Simulation summary

Lu3CuGeS7 (P63), at 2.5 GPa by r²SCAN -> atomic volume 19.1 A^3/atom